Simulation summary

When Li substituting for Hg (site 2 of 2) in MgHgCdTe3 (P3m1) (1 in 6) is calculated with DFT (r2SCAN) (remark: doubtful), the total magnetic moment per cell is 0.202 μB and the largest local spin magnetic moment μ_spin is 0.034 μB.